Calculated properties

compound  symmetry  system  functional  remark  result  experiment
GePb6C  Pm, no. 6  -  PW91  -  electronic DOS in a window of about ±0.2 eV centered on the Fermi energy 0.454 states/eV per atom  -
NbW2MoS8  Imm2, no. 44  ε_[001] = -1.5%, uniaxial  PBE+D3(BJ)  -  mean atomic volume 17.4 A^3/atom  -
ScCl3  R-3  +4.5% biaxial strain in the (0001) plane  PBE+D3(BJ)  doubtful  orientationally averaged effective hole mass (harmonic average) 1.354 m_e; E_strain 17.55 meV per atom  -
Sr2CaTi3O9  Cmmm, no. 65  ε_[010] = -2%, uniaxial  LDA  -  longest Ca bond length in the first coordination shell 2.738 Å; mean lateral strain ε_lat 0.538 %  -
ScNbO4  Cmmm  -  GGA-PBE  -  lattice parameter a 6.701 Å; lattice parameter b 6.919 Å; unit-cell parameter c 3.134 Å; theoretical density 4.613 g/cm3; average nearest-neighbor distance 2.008 Å; minimum distance from Nb to its nearest neighbors 1.967 Å  -
ScInYGaN4  P2/m, no. 10  -  WC  -  formation energy -1.10 eV/atom  -
Al2SiO5  Pnma, no. 62  at the lattice parameters of Ga2SiO5  GGA-PBE  -  effective mass of electrons 0.39 m_e  -
Li6NBr3  Fm-3m, no. 225  -  PBE0  -  calculated band gap 4.15 eV  -
rocksalt SrO  -  -  GGA-PBEsol  -  theoretical density 5.134 g/cm3; average nearest-neighbor distance 2.559 Å; lattice parameter a 5.118 Å; mean O-site bond distance (CN = 6) 2.559 Å  density = 4.99 g/cm³ (rock salt, 300 K, X-ray density), a = 5.14 Å (rock salt, 298 K)
ScBN2  Cm, no. 8  -  GGA-PBE  -  minimum distance from B to its nearest neighbors 1.424 Å; longest B bond length in the first coordination shell 1.685 Å  -
Cd3ZnS2Se2  Pm, no. 6  under biaxial strain of +2.4% in the (001) plane, other dimensions fixed  HSE06@PBE  -  calculated band gap 1.65 eV  -
Sn7C  P-43m, no. 215  -3% isotropic strain within the (001) plane  PET-OMat-S (machine-learned potential)  -  mean atomic volume 30.2 A^3/atom  -